Computed values

compound	symmetry	theory	result
Ti11Ba4O26	P1, No. 1	r²SCAN	largest longitudinal piezoelectric stress constant 1.19 C/m²; maximum longitudinal piezoelectric strain coefficient 6.6 pC/N; maximum shear piezoelectric charge constant 10.9 pC/N; absolute value of the hydrostatic piezoelectric charge coefficient 5.7 pC/N; effective g33 along the optimum direction 22.2 mV m/N; largest squared thickness coupling factor 1.9 %
Ga4HgP4Se	R3m, No. 160	r²SCAN	largest longitudinal piezoelectric stress constant 0.38 C/m²; maximum longitudinal piezoelectric strain coefficient 4.3 pC/N; maximum shear piezoelectric charge constant 10.5 pC/N; absolute value of the hydrostatic piezoelectric charge coefficient 0.8 pC/N; effective g33 along the optimum direction 34.0 mV m/N; largest squared thickness coupling factor 0.8 %
TaFeNi2O6	R3, No. 146	r²SCAN+U and HSE06	largest longitudinal piezoelectric stress constant 1.74 C/m²; maximum longitudinal piezoelectric strain coefficient 9.9 pC/N; maximum shear piezoelectric charge constant 20.3 pC/N; absolute value of the hydrostatic piezoelectric charge coefficient 2.7 pC/N; effective g33 along the optimum direction 52.1 mV m/N; largest squared thickness coupling factor 5.6 %
MnLaSbO6	P312, No. 149	r²SCAN+U and HSE06	largest longitudinal piezoelectric stress constant 0.50 C/m²; maximum longitudinal piezoelectric strain coefficient 4.3 pC/N; maximum shear piezoelectric charge constant 9.3 pC/N; absolute value of the hydrostatic piezoelectric charge coefficient 0.0 pC/N; effective g33 along the optimum direction 28.6 mV m/N; largest squared thickness coupling factor 0.6 %
ZnCuYP2	P3m1, No. 156	r²SCAN	largest longitudinal piezoelectric stress constant 0.41 C/m²; maximum longitudinal piezoelectric strain coefficient 4.7 pC/N; maximum shear piezoelectric charge constant 11.9 pC/N; absolute value of the hydrostatic piezoelectric charge coefficient 0.2 pC/N; effective g33 along the optimum direction 21.2 mV m/N; largest squared thickness coupling factor 0.4 %
Bi4Pd4Hf3	I-42m, No. 121	r²SCAN	largest longitudinal piezoelectric stress constant 0.11 C/m²; maximum longitudinal piezoelectric strain coefficient 1.2 pC/N; maximum shear piezoelectric charge constant 2.3 pC/N; absolute value of the hydrostatic piezoelectric charge coefficient 0.0 pC/N; effective g33 along the optimum direction 5.6 mV m/N; largest squared thickness coupling factor 0.0 %
Ag2GeO3	Cmc21	r²SCAN	largest longitudinal piezoelectric stress constant 1.69 C/m²; maximum longitudinal piezoelectric strain coefficient 27.0 pC/N; maximum shear piezoelectric charge constant 31.3 pC/N; absolute value of the hydrostatic piezoelectric charge coefficient 7.0 pC/N; effective g33 along the optimum direction 121 mV m/N; largest squared thickness coupling factor 13.8 %
Co3FeSe4	Cm	r²SCAN+U and HSE06	largest longitudinal piezoelectric stress constant 0.30 C/m²; maximum longitudinal piezoelectric strain coefficient 6.4 pC/N; maximum shear piezoelectric charge constant 11.9 pC/N; absolute value of the hydrostatic piezoelectric charge coefficient 3.1 pC/N; effective g33 along the optimum direction 77.0 mV m/N; largest squared thickness coupling factor 1.8 %
In2Zn3Te6	R3, No. 146	r²SCAN+rVV10 and r²SCAN	largest longitudinal piezoelectric stress constant 0.16 C/m²; maximum longitudinal piezoelectric strain coefficient 4.3 pC/N; maximum shear piezoelectric charge constant 8.0 pC/N; absolute value of the hydrostatic piezoelectric charge coefficient 0.7 pC/N; effective g33 along the optimum direction 42.6 mV m/N; largest squared thickness coupling factor 0.4 %
BaGa2Se4	I422	r²SCAN+rVV10 and r²SCAN	largest longitudinal piezoelectric stress constant 0.00 C/m²; maximum longitudinal piezoelectric strain coefficient 0.0 pC/N; maximum shear piezoelectric charge constant 6.5 pC/N; absolute value of the hydrostatic piezoelectric charge coefficient 0.0 pC/N; effective g33 along the optimum direction 0.0 mV m/N; largest squared thickness coupling factor 0.0 %
Ag2BeSnSe4	I-4	r²SCAN+rVV10 and r²SCAN	largest longitudinal piezoelectric stress constant 0.32 C/m²; absolute value of the hydrostatic piezoelectric charge coefficient 0.0 pC/N; effective g33 along the optimum direction 90.1 mV m/N; largest squared thickness coupling factor 1.1 %; largest effective transverse piezoelectric coefficient of a clamped film 0.43 C/m²
GeAsP	P21, No. 4	r²SCAN+rVV10 and r²SCAN	largest longitudinal piezoelectric stress constant 0.17 C/m²; maximum longitudinal piezoelectric strain coefficient 3.2 pC/N; maximum shear piezoelectric charge constant 6.9 pC/N; absolute value of the hydrostatic piezoelectric charge coefficient 3.0 pC/N; effective g33 along the optimum direction 28.6 mV m/N; largest squared thickness coupling factor 0.2 %